With GFN1-xTB (tight binding), we obtain for BiSe3 (R3m) a volume of 22.4 A^3/atom.
With rVV10, we obtain for orthorhombic In2B2N3As (Pmm2) a volume of 17.3 A^3/atom.
Calculations on tetragonal CaHfO2S (P4/mmm) with PBEsol yield a volume of 16.8 A^3/atom.
Calculations on tetragonal AgY2Ge2 (P4/mbm) with PBE yield a ΔEf of -0.74 eV atom⁻¹.